Simulation summary

* 4H-SiC (space group #186), vanadium substituting for silicon neighboring a silicon antisite on the carbon site, 4H polytype, charge -1, spin 1, on the quasi-cubic site of C and the quasi-cubic site of Si, about C3v symmetry, nucleus: Si with 3 Si at 2.17 to 2.18 Å and 1 V at 2.28 Å, part of the defect, 2.28 Å from the atom with the most spin: PBEsol on HSE06 geometries (remark: the isotropic part lacks core polarization) ²⁹Si a_iso 29.0 MHz, anisotropic ²⁹Si hyperfine constant b (A∥ = a + 2b) -0.36 MHz
* diamond cubic Si (space group Fd-3m), In on Si's site next to interstitial Co, charge 0, spin 1, about C3v symmetry, nucleus: Si with 4 Si at 2.35 to 2.36 Å, 4.52 Å from the atom with the most spin, mean of 3 alike: r²SCAN on HSE06 geometries (remark: the isotropic part lacks core polarization) ²⁹Si a_iso -4.43 MHz, anisotropic ²⁹Si hyperfine constant b (A∥ = a + 2b) -0.58 MHz
* beta-Si3N4 (space group #176), Cd_Si, charge -1, spin 1/2, about Cs symmetry, nucleus: Si with 4 N at 1.73 to 1.74 Å, 3.3 Å from the atom with the most spin, mean of 2 alike: r²SCAN on HSE06 geometries (remark: the isotropic part lacks core polarization) ²⁹Si a_iso 3.09 MHz, anisotropic ²⁹Si hyperfine constant b (A∥ = a + 2b) -0.46 MHz
* zircon-type HfSiO4, Ti_Hf–P_Si complex, charge -3, spin 1, about C1 symmetry, nucleus: Si with 4 O at 1.60 to 1.63 Å, 3.49 Å from the atom with the most spin: r²SCAN on HSE06 geometries (remark: the isotropic part lacks core polarization) ²⁹Si a_iso -5.47 MHz, anisotropic ²⁹Si hyperfine constant b (A∥ = a + 2b) -0.37 MHz